DFT results

W3TiC4 [Amm2, orthorhombic]
functional: PET-MAD-S 1.6 (machine-learned potential)
ΔEf: -0.33 eV/atom

ordered Mg0.75Cd0.25Se [R-3m, rhombohedral]
functional: GW (G0W0 from r2SCAN)
calculated min. direct gap: 2.618 eV

LuScZnIn [I4/mmm, tetragonal], biaxial ε∥ = -3%, (110) plane
functional: HISS+SOC
calculated bandgap energy: 0.00 eV

PbSi4C [Imm2, orthorhombic], uniaxial strain ∥ [010]: -3.6%
functional: HSE06
remark: without LO-TO splitting
highest Γ-point phonon frequency: 657 1/cm

SrCaCdGa [F-43m, cubic]
functional: PBEsol
electronic DOS in a window of about ±0.2 eV centered on the Fermi energy: 0.626 states/eV per atom
average electron speed at the Fermi level: 6.095 10⁵ m/s
Hill shear modulus: 20.43 GPa
E_VRH: 51.26 GPa
elastic constant C11: 49.79 GPa
elastic constant C12: 27.33 GPa

Ga2AlN2P [Imm2, orthorhombic], biaxial ε∥ = +0.8%, (001) plane
functional: r2SCAN0
calculated min. direct gap: 2.158 eV

ScNi2Al [P6_3/mmc, hexagonal]
functional: r2SCAN
electron-phonon resistivity at 300 K: 24.6 μΩ cm

ZrTiSi [I4/mmm, tetragonal], under biaxial strain of +2.4% in the (001) plane, other dimensions fixed
functional: PBEsol
lowest zone-centre optic mode frequency (negative when imaginary): 131.3 1/cm